Computed values

formula  symmetry  case  theory  result
monoclinic Al4PAs2Sb  Pm  (010) biaxial strain, ε = -1.5%  GGA-PBEsol  longest P–neighbour distance in the first coordination sphere 2.401 Å; out-of-plane strain ε_⊥ for the (010) orientation 1.114 %
monoclinic B4N3P  Cm  (001) biaxial strain, ε = +1.5%  GGA-PBEsol  longest P–neighbour distance in the first coordination sphere 1.871 Å; out-of-plane strain ε_⊥ for the (001) orientation -0.705 %
orthorhombic TaNb3As2P2  Pmm2  -  r²SCAN  longest P–neighbour distance in the first coordination sphere 2.570 Å
In4P3Sb  Amm2  -1.2% uniaxial strain along [010]  GGA-PBE  longest P–neighbour distance in the first coordination sphere 2.650 Å; average transverse strain 0.321 %
orthorhombic In4AlP5  Imm2  8 GPa  GGA-PBE  longest P–neighbour distance in the first coordination sphere 2.502 Å; volumetric strain -9.414 %
orthorhombic TaNb2P3  Fdd2  (001) biaxial strain, ε = +0.75%  GGA-PBEsol  longest P–neighbour distance in the first coordination sphere 2.536 Å; out-of-plane strain ε_⊥ for the (001) orientation -0.742 %
K8LiAlP4  C2/m  +1% biaxial strain in the (010) plane  GGA-PBE  longest P–neighbour distance in the first coordination sphere 2.358 Å; out-of-plane strain ε_⊥ for the (010) orientation -0.547 %
orthorhombic Ru3Ni3P4  Pmm2  -  GGA-PBE  longest P–neighbour distance in the first coordination sphere 2.590 Å